Computed values

wurtzite GaN, magnesium on the gallium site paired with indium on the gallium site, charge 0, spin 1/2, about C1 symmetry, nucleus: Mg with 4 N at 2.03 to 2.05 Å, part of the defect, 2.05 Å from the atom with the most spin / DD-PBE0 on HSE06 geometries (remark: may not be the lowest state of this charge; the cell is far too small for this state; sensitive to the k-mesh; the isotropic part lacks core polarization) / isotropic HFCC of magnesium-25: 2.33 MHz / b(²⁵Mg) = (A∥ − a)/2: -0.21 MHz
diamond (C), nitrogen on a lattice site paired with magnesium on a lattice site, charge 0, spin 1/2, about Cs symmetry, nucleus: Mg with 1 N at 1.80 Å and 11 C at 1.84 to 2.57 Å, part of the defect, 1.87 Å from the atom with the most spin / PBEsol on HSE06 geometries (remark: not a gapped ground state in this method; the isotropic part lacks core polarization) / isotropic HFCC of magnesium-25: 4.40 MHz / b(²⁵Mg) = (A∥ − a)/2: -5.48 MHz
m-ZrO₂, tantalum on the zirconium site paired with magnesium on the zirconium site, charge 0, spin 1/2, about C1 symmetry, nucleus: Mg with 6 O at 2.08 to 2.24 Å, part of the defect, 2.18 Å from the atom with the most spin / DD-PBE0 on HSE06 geometries (remark: this charge is never the stable one; the isotropic part lacks core polarization) / isotropic HFCC of magnesium-25: 2.11 MHz / b(²⁵Mg) = (A∥ − a)/2: -0.26 MHz
cubic MgO (Fm3̄m), mercury on the magnesium site, charge +1, spin 1/2, about D4h symmetry, nucleus: Mg with 6 O at 2.06 to 2.14 Å, 3.03 Å from the atom with the most spin, mean of 4 alike / hybrid DFT (HSE06) (remark: the isotropic part lacks core polarization) / isotropic HFCC of magnesium-25: 1.02 MHz / b(²⁵Mg) = (A∥ − a)/2: 0.07 MHz
bixbyite In₂O₃, titanium on the indium site paired with magnesium on the indium site, charge +1, spin 1/2, on the In site with 6 O at a mean 2.18 Å and the In site with 6 O at a mean 2.19 Å, about C1 symmetry, nucleus: Mg with 6 O at 2.07 to 2.48 Å, part of the defect, 2.48 Å from the atom with the most spin / r2SCAN on HSE06 geometries (remark: a lower, rearranged state exists; the isotropic part lacks core polarization) / isotropic HFCC of magnesium-25: 0.53 MHz / b(²⁵Mg) = (A∥ − a)/2: -0.14 MHz
beta-Si3N4 (P63/m), C on N's site next to Mg on Si's site, charge 0, spin 1/2, on the N site with 3 Si at a mean 1.73 Å, about C1 symmetry, nucleus: Mg with 3 N at 1.90 to 1.92 Å and 1 C at 2.27 Å, part of the defect, 2.27 Å from the atom with the most spin / PBEsol on HSE06 geometries (remark: the isotropic part lacks core polarization) / isotropic HFCC of magnesium-25: -4.90 MHz / b(²⁵Mg) = (A∥ − a)/2: -1.94 MHz
theta-Al₂O₃, magnesium on the aluminum site paired with magnesium on the aluminum site, charge +1, spin 3/2, on the Al site with 4 O at a mean 1.77 Å and the Al site with 6 O at a mean 1.93 Å, about C1 symmetry, nucleus: Mg with 6 O at 1.96 to 2.12 Å, part of the defect, 2.06 Å from the atom with the most spin / PBEsol on HSE06 geometries (remark: the isotropic part lacks core polarization) / isotropic HFCC of magnesium-25: 0.71 MHz / b(²⁵Mg) = (A∥ − a)/2: -0.08 MHz
wurtzite AlN (P63mc), Mg on Al's site next to Si on Al's site, charge +1, spin 1/2, about C1 symmetry, nucleus: Mg with 4 N at 1.98 to 2.24 Å, part of the defect, 2.24 Å from the atom with the most spin / hybrid DFT (HSE06) (remark: the isotropic part lacks core polarization) / isotropic HFCC of magnesium-25: 8.88 MHz / b(²⁵Mg) = (A∥ − a)/2: -1.82 MHz